Computed values

Within r²SCAN, an In atom (bonded to 6 O; 3.54 Å from the defect) at an O vacancy (charge 0; the missing O was bonded to 2 In, 1 Ga and 1 Zn; nearest metals In at 1.8 Å, Zn at 1.9 Å, Ga at 2.2 Å, In at 2.7 Å and Zn at 3.2 Å) in a-InGaZnO$_4$ (remark: such values missed their lab check, which had only other elements; a learned potential made the glass) is found to have a quadrupole coupling constant C_Q of ¹¹⁵In of -231 MHz and an asymmetry parameter η of the electric field gradient tensor of 0.47.